DFT results

RPA@r²SCAN run on O2 Sr1 (P42/mnm, tetragonal) finished: ΔE relative to C2/c = 87.17 meV per atom
PET-MAD-S 1.6+D3(BJ) (machine-learned potential) run on Mg2 N3 Ta1 (Cmc21, orthorhombic) finished: ΔE relative to C2/c = 67.85 meV per atom